First-principles data

Calculations on Mg on Ga's site in wurtzite GaN [P63mc] (charge 0, spin 1/2, about C1 symmetry, nucleus: Ga with 4 N at 1.91 to 1.96 Å, 3.8 Å from the atom with the most spin, mean of 2 alike) with DFT-HSE06 (remark: may not be the lowest state of this charge; the cell is far too small for this state; the isotropic part lacks core polarization) yield a principal ⁶⁹Ga hyperfine value (smallest in size) of -22.4 MHz, a principal ⁶⁹Ga hyperfine value (middle in size) of -25.4 MHz and a principal ⁶⁹Ga hyperfine value (largest in size) of -26.2 MHz.

Calculations on the V_O–N_O complex in β-gallia [C2/m, monoclinic] (charge +2, spin 1/2, on the O site with 4 Ga at a mean 2.01 Å and the O site with 3 Ga at a mean 1.87 Å, about C1 symmetry, nucleus: Ga with 3 O at 1.84 to 1.87 Å and 1 N at 1.89 Å, 1.89 Å from the atom with the most spin) with DFT-HSE06 (remark: the isotropic part lacks core polarization) yield a principal ⁶⁹Ga hyperfine value (smallest in size) of -115 MHz, a principal ⁶⁹Ga hyperfine value (middle in size) of -123 MHz and a principal ⁶⁹Ga hyperfine value (largest in size) of -125 MHz.